Simulation summary

formula  space group  functional  remark  result
Cs2TeCl4Br2  I4/mmm  WC  -  hole mass (harmonic mean over directions) 1.442 m_e; shear modulus (Hill average) 7.31 GPa; Young's modulus (Hill average) 18.30 GPa; elastic constant C11 22.17 GPa; elastic constant C12 6.05 GPa
ordered AgZnAl0.5Ga0.5Se3  P1  r²SCAN  -  hole mass (harmonic mean over directions) 0.896 m_e
ordered LiGaSe0.5Te1.5  C2  r²SCAN  -  hole mass (harmonic mean over directions) 0.399 m_e
Sc2S2Se  Immm  mBJ  -  hole mass (harmonic mean over directions) 0.714 m_e
Ga5P2As2Sb  I-4m2  LDA  -  hole mass (harmonic mean over directions) 0.109 m_e
scandium indium telluride ScInTe3  P21/m  r²SCAN  -  hole mass (harmonic mean over directions) 0.356 m_e
radium scandium bismuth oxide Ra2ScBiO6  Fm-3m  v2-sregTM  doubtful  hole mass (harmonic mean over directions) 1.250 m_e
CaS3  P-421m  GGA-PBEsol  -  hole mass (harmonic mean over directions) 1.175 m_e; shear modulus (Hill average) 30.50 GPa; Young's modulus (Hill average) 76.37 GPa; elastic constant C11 89.93 GPa; elastic constant C12 55.08 GPa; elastic constant C13 19.15 GPa